At the PBE level, Ru2WZr3Si3 in Amm2, no. 38 (+1.5% equibiaxial strain in (001)) shows a volume of 16.6 Å3/atom.